Simulation summary

| compound | space group | functional | maximum spin magnetic moment on a single atom [μ_B] | maximum on-site orbital magnetic moment (absolute value) [μ_B] |
|---|---|---|---|---|
| CoCu2I4 | I-42m | PBEsol+SOC | 2.059 | 0.171 |